When an In atom (bonded to 4 O at 2.02 to 2.10 Å) in melt-quenched amorphous InGaZnO4 (quench rate 270 K/ps) (pristine, quenched model 6) is calculated with r2SCAN with semicore states (remark: such values missed their lab check, which had only other elements; a learned potential made the glass), the C_Q(¹¹⁵In) is 231 MHz.

We ran HSE06 on r2SCAN geometries on an In atom (bonded to 5 O and 1 H; to 6 O without the defect; 2.18 Å from the defect) at an O vacancy holding one H (charge +1; as H on metal; the missing O was bonded to 3 In; nearest metals In at 2.0 Å, In at 2.2 Å, In at 2.5 Å, In at 3.2 Å and In at 3.7 Å) in amorphous In2O3 (remark: such values missed their lab check, which had only other elements; a learned potential made the glass) and found that its C_Q(¹¹⁵In) is -181 MHz.

When an In atom (bonded to 5 O at 2.09 to 2.30 Å) in amorphous In-Ga-Zn-O (In:Ga:Zn = 3:1:1) (pristine, quenched model 4) is calculated with r2SCAN with semicore states (remark: such values missed their lab check, which had only other elements; a learned potential made the glass), the C_Q(¹¹⁵In) is -171 MHz.

When an In atom (bonded to 5 O at 2.09 to 2.18 Å) (the lower in coupling of 2 such) in amorphous In-Ga-Zn-O (In:Ga:Zn = 2:1:3) (pristine, quenched model 2) is calculated with r2SCAN with semicore states (remark: such values missed their lab check, which had only other elements; a learned potential made the glass), the C_Q(¹¹⁵In) is 211 MHz.

We ran DFT (r2SCAN) on an In atom (bonded to 5 O and 1 H; to 6 O without the defect; 2.14 Å from the defect) at an O vacancy holding two H (charge +2; as one H on metal and a hydroxyl; the missing O was bonded to 3 In and 1 Ga; nearest metals In at 2.2 Å, In at 2.2 Å, In at 2.3 Å, Ga at 2.4 Å and In at 3.1 Å) in amorphous In-Ga-Zn-O (In:Ga:Zn = 4:1:1) (remark: such values missed their lab check, which had only other elements; a learned potential made the glass) and found that its C_Q(¹¹⁵In) is 201 MHz and its asymmetry parameter η of the electric field gradient tensor is 0.63.

We ran HSE06 on r2SCAN geometries on an In atom (with a share of the trapped electrons; neighbours O at 2.10, 2.17, 2.24, 2.37 and 2.49 Å; nearest metal In at 3.07 Å; 1.82 Å from the defect) at an O vacancy holding one H (charge -1; as H on metal; the missing O was bonded to 2 In and 1 Zn; nearest metals In at 1.6 Å, In at 1.8 Å, Zn at 2.3 Å, In at 3.2 Å and In at 3.3 Å) in a-InZnO (In:Zn = 1:1) (remark: such values missed their lab check, which had only other elements; a learned potential made the glass; the structure isn't a minimum in HSE06; it may ionize in a larger cell; metals trap two of the electrons, and in HSE06 such forms are almost never as stable as charge +1) and found that its C_Q(¹¹⁵In) is -250 MHz and its asymmetry parameter η of the electric field gradient tensor is 0.78.

We ran HSE06 on r2SCAN geometries on an In atom (bonded to 5 O at 2.02 to 2.34 Å) in a-InGaO (In:Ga = 3:1) (pristine, quenched model 1) (remark: such values missed their lab check, which had only other elements; a learned potential made the glass) and found that its C_Q(¹¹⁵In) is -182 MHz.

When an In atom (with a share of the trapped electrons; neighbours O at 2.12, 2.18, 2.31 and 2.33 Å; nearest metal In at 3.03 Å; 3.92 Å from the defect) at interstitial H (charge -1; as a hydroxyl; nearest metals In at 2.6 Å, In at 2.6 Å, In at 2.8 Å, In at 2.9 Å and In at 3.0 Å) in amorphous In-Ga-Zn-O (In:Ga:Zn = 10:1:1) is calculated with DFT (r2SCAN) (remark: such values missed their lab check, which had only other elements; a learned potential made the glass; it may ionize in a larger cell; metals trap two of the electrons, and in HSE06 such forms are almost never as stable as charge +1; includes a lasting rearrangement of the glass), the C_Q(¹¹⁵In) is 191 MHz and the asymmetry parameter η of the electric field gradient tensor is 0.49.

When an In atom (bonded to 6 O; 3.04 Å from the defect) at interstitial H (charge -1; as H on metal; nearest metals In at 1.8 Å, In at 2.6 Å, In at 2.7 Å, In at 3.0 Å and In at 3.1 Å) in a-InZnO (In:Zn = 5:1) is calculated with LAK on r2SCAN geometries (remark: such values missed their lab check, which had only other elements; a learned potential made the glass; usually not the lowest form at this charge), the C_Q(¹¹⁵In) is -182 MHz.

When an In atom (bonded to 6 O; 3.69 Å from the defect) at an O vacancy holding one H (charge -1; as H on metal; the missing O was bonded to 1 In, 1 Ga and 2 Zn; nearest metals Zn at 1.6 Å, In at 2.0 Å, In at 2.2 Å, Zn at 2.3 Å and Ga at 3.0 Å) in amorphous In-Ga-Zn-O (In:Ga:Zn = 4:2:3) is calculated with LAK on r2SCAN geometries (remark: such values missed their lab check, which had only other elements; a learned potential made the glass; it may ionize in a larger cell; metals trap two of the electrons, and in HSE06 such forms are almost never as stable as charge +1; the sign means little, as η is near 1), the C_Q(¹¹⁵In) is 102 MHz.

When an In atom (bonded to 5 O at 2.04 to 2.37 Å) in amorphous In-Ga-Zn-O (In:Ga:Zn = 2:1:2) (pristine, quenched model 4) is calculated with LAK on r2SCAN geometries (remark: such values missed their lab check, which had only other elements; a learned potential made the glass), the C_Q(¹¹⁵In) is -124 MHz.

When an In atom (bonded to 6 O at 2.12 to 2.31 Å) in amorphous In-Ga-Zn-O (In:Ga:Zn = 2:1:1) (pristine, quenched model 6) is calculated with HSE06 on r2SCAN geometries (remark: such values missed their lab check, which had only other elements; a learned potential made the glass), the C_Q(¹¹⁵In) is 211 MHz.

We ran HSE06 on r2SCAN geometries on an In atom (bonded to 6 O; 3.86 Å from the defect) at an O vacancy (charge 0; the missing O was bonded to 1 In and 2 Ga; nearest metals Ga at 1.4 Å, Ga at 1.6 Å, In at 2.6 Å, In at 3.8 Å and In at 3.9 Å) in a-InGaO (In:Ga = 1:1) (remark: such values missed their lab check, which had only other elements; a learned potential made the glass) and found that its C_Q(¹¹⁵In) is -187 MHz.

We ran DFT (r2SCAN) on an In atom (bonded to 5 O at 2.08 to 2.15 Å) in amorphous In-Ga-Zn-O (In:Ga:Zn = 5:1:6) (pristine, quenched model 1) (remark: such values missed their lab check, which had only other elements; a learned potential made the glass) and found that its C_Q(¹¹⁵In) is 252 MHz and its asymmetry parameter η of the electric field gradient tensor is 0.34.

We ran r2SCAN with semicore states on an In atom (bonded to 6 O at 2.12 to 2.35 Å) in amorphous In-Ga-Zn-O (In:Ga:Zn = 3:1:2) (pristine, quenched model 3) (remark: such values missed their lab check, which had only other elements; a learned potential made the glass) and found that its C_Q(¹¹⁵In) is -158 MHz.

We ran LAK on r2SCAN geometries on an In atom (bonded to 6 O; 3.48 Å from the defect) at an O vacancy (charge +2; the missing O was bonded to 4 In; nearest metals In at 2.4 Å, In at 2.4 Å, In at 2.5 Å, In at 2.7 Å and Zn at 3.0 Å) in a-InZnO (In:Zn = 1:2) (remark: such values missed their lab check, which had only other elements; a learned potential made the glass; the structure isn't a minimum in HSE06) and found that its C_Q(¹¹⁵In) is 238 MHz.

When an In atom (bonded to 4 O and 1 H; to 4 O without the defect; 1.97 Å from the defect) at interstitial H (charge -1; as H on metal; nearest metals Zn at 1.7 Å, In at 2.0 Å, Zn at 2.5 Å, Ga at 3.1 Å and Zn at 3.1 Å) in amorphous In-Ga-Zn oxide (In:Ga:Zn = 1:1:2) is calculated with HSE06 on r2SCAN geometries (remark: such values missed their lab check, which had only other elements; a learned potential made the glass; usually not the lowest form at this charge; the sign means little, as η is near 1), the C_Q(¹¹⁵In) is 217 MHz.

We ran LAK on r2SCAN geometries on an In atom (bonded to 7 O; to 6 O without the defect; 2.89 Å from the defect) at interstitial H (charge -1; as a hydroxyl; nearest metals Ga at 2.7 Å, Zn at 2.7 Å, In at 2.9 Å, In at 2.9 Å and In at 3.1 Å) in amorphous In-Ga-Zn oxide (In:Ga:Zn = 2:2:1) (remark: such values missed their lab check, which had only other elements; a learned potential made the glass; metals trap two of the electrons, and in HSE06 such forms are almost never as stable as charge +1) and found that its C_Q(¹¹⁵In) is -138 MHz.

When an In atom (bonded to 5 O; to 4 O without the defect; 3.92 Å from the defect) at an O vacancy holding one H (charge -1; as H on metal; the missing O was bonded to 2 In and 1 Ga; nearest metals Ga at 1.6 Å, In at 1.9 Å, In at 2.3 Å, In at 3.2 Å and Zn at 3.3 Å) in amorphous In-Ga-Zn-O (In:Ga:Zn = 1:2:1) is calculated with DFT (r2SCAN) (remark: such values missed their lab check, which had only other elements; a learned potential made the glass; metals trap two of the electrons, and in HSE06 such forms are almost never as stable as charge +1), the C_Q(¹¹⁵In) is -414 MHz and the asymmetry parameter η of the electric field gradient tensor is 0.83.